According to PBEsol, the (11-20) surface of Ru2CoNi (R-3m) (6.5 Å film) has a WF of 4.63 eV.

According to HSE06, a (100) film of BaMgAsF (about 11 Å thick (on the ordered crystal's own axes), with Bi for the outermost As) has a VBM depth below vacuum of 3.42 eV.

At the HSE06 level, the (101) Ba2TeH2 surface (I4/mmm) (12.4 Å film) shows a CBM depth below vacuum of 0.71 eV.

At the optB88-vdW level, GeSe (Imm2) (remark: doubtful: it includes the strain energy of another functional's geometry) shows an E_form of -0.22 eV per atom. When GeSe (Pnma) is measured, the formation enthalpy is -50.3 kJ/mol (298.15 K).

According to PBEsol, ruthenium at the gallium position (site 2 of 2) in 3R-GaSe (1 in 14) (remark: doubtful: it includes the strain energy of another functional's geometry) has a ΔE_sub of 3.09 eV.

At the PBEsol level, the (100) Cs2PbCl2Br2 surface (I4/mmm) (14.0 Å film) shows a CBM depth below vacuum of 2.54 eV.

At the LDA level, the neutral silver vacancy in Mg2Au9Ag (P4/mmm) (48-atom cell, from the pure elements) (remark: doubtful: it includes the strain energy of another functional's geometry) shows a formation energy E_f of 1.50 eV.

At the HSE06 level, ZrTaCSn (P-3m1) (remark: doubtful: it includes the strain energy of another functional's geometry) shows an E_form of -0.69 eV per atom.

At the r2SCAN level, Sc2HfO5 (Cmcm) shows a volume per atom of 13.4 Å^3/atom.

According to HSE06, the (10-11) Co5Te6 surface (R-3) (16.2 Å film) has a WF of 4.75 eV.

At the PET-OMat-S (machine-learned potential) level, Rh2Cu2Zn3 (R-3m) shows a bulk modulus B of 144 GPa.

At the v2-sregTM level, the (11-20) Nb2BAs surface (P6_3/mmc) (8.4 Å film) shows a density of electronic states g(E) within roughly 0.2 eV on either side of the Fermi level of 0.558 states/eV per atom.